DFT results

two-atom system of uncharged Fe and Cd in free space, lowest-energy electronic state found
functional: scalar-relativistic r²SCAN
energy spacing of the two most stable electronic configurations identified at an interatomic distance of 0.3 Å: 0.13 eV
energy spacing of the two most stable electronic configurations identified at an interatomic distance of 0.45 Å: 0.55 eV
energy spacing of the two most stable electronic configurations identified at an interatomic distance of 0.5 Å: 0.32 eV
energy spacing of the two most stable electronic configurations identified at an interatomic distance of 0.6 Å: 0.07 eV
energy spacing of the two most stable electronic configurations identified at an interatomic distance of 0.7 Å: 0.29 eV
energy spacing of the two most stable electronic configurations identified at an interatomic distance of 0.8 Å: 0.35 eV

amorphous phase of In-Ga-Zn-O with 2:1:2 cation stoichiometry, In atom (neighbours O at 2.10, 2.11, 2.11, 2.14 and 2.28 Å; nearest metal Zn at 3.11 Å; 4.27 Å from the defect) at interstitial H (charge 0; as H on metal; nearest metals Zn at 1.7 Å, In at 2.0 Å, Zn at 3.1 Å, In at 3.2 Å and Ga at 3.3 Å)
functional: r²SCAN
remark: a learned potential made the glass; the structure isn't a minimum in HSE06; this method's Ga and In couplings were 30 to 70% too small in two measured radicals; the isotropic part lacks core polarization; this form is never the stable one in HSE06
A_iso(¹¹⁵In): -97.0 MHz
smallest-magnitude principal value of the ¹¹⁵In hyperfine tensor: -94.0 MHz
¹¹⁵In hyperfine interaction along the principal axis of second-strongest coupling: -98.0 MHz
largest-magnitude principal value of the ¹¹⁵In hyperfine tensor: -98.0 MHz

aqueous half-reaction [Cu(NCS)(H2O)5]⁺ + e⁻ ⇌ [Cu(NCS)(H2O)3] + 2 H2O, ligand, in any protonation state: thiocyanate
functional: ωB97M-V/SMD//B3LYP-D4 with no outer waters and a literature proton hydration energy
remark: this method missed its lab check; the method's mean absolute error on like measurements is 0.49 V
E°_red (vs. SHE): 0.75 V

bare Co(0001) slab, surface Co atom (bonded to 9 Co, and to O of the adsorbate; 0.2 Å above the adsorbate-free surface's top heavy atom) beside intact adsorbed EtOH, adsorbed at an areal density of 1.19/nm²
functional: r²SCAN+rVV10
d_min(Co–Co): 2.48 angstrom
largest bonded Co–Co distance: 2.50 angstrom
r(Co_surf–O_ads): 2.12 angstrom